Computed values

Calculations on a film of Ta(111) on AgScSe₂(101̄2) with r²SCAN+rVV10 (remark: this method failed a lab check: work of separation) yield a work of separation of 2.37 J/m².
Calculations on a film of Mg(0001) on Bi₂Te₃(0001) with r²SCAN+rVV10 (remark: this method failed a lab check: work of separation) yield a work of separation of 0.527 J/m².
Calculations on the Mo₀.₇₅W₀.₂₅Te₂/WSe₂ vdW heterojunction with r²SCAN+rVV10 with HSE06 band edges (remark: this method failed a lab check: barrier for holes) yield a hole barrier from the lower sheet into the upper of -0.201 eV.
With r²SCAN+rVV10, we obtain for monolayer SnSe2 on NbSe2 a unrelaxed work of separation of 0.256 J/m², a spacing of 3.38 Å, a work function of the contact of 5.79 eV and a change of vacuum level on adding the sheet of -0.116 eV.
With r²SCAN+rVV10, we obtain for a film of Cu(111) on ZrS₂(0001) (remark: this method failed a lab check: work of separation) a work of separation of 0.998 J/m².
Calculations on I4/mcm SrS2(100) on R-3m Bi2Te3(0001) with r²SCAN+rVV10 yield a work of separation of 0.356 J/m², a shortest distance across of 3.34 Å and an interface dipole of -0.0708 eV.
Calculations on the In₀.₁₂₅Ga₀.₈₇₅As₀.₆₈₇₅P₀.₃₁₂₅/GaAs interface, strained to GaAs (001) with HSE06 with spin–orbit coupling yield an electron barrier from the first layer into the second of -0.0299 eV, a hole barrier from the first layer into the second of -0.105 eV, a calculated first layer's gap of 1.44 eV and a calculated second layer's gap of 1.30 eV.
With a dielectric-dependent hybrid with spin–orbit coupling, we obtain for the SrHf₀.₅Ge₀.₅O₃/LaAlO₃ interface, strained to LSAT (001) (remark: this method failed a lab check: barrier for electrons) an electron barrier from the first layer into the second of -1.32 eV.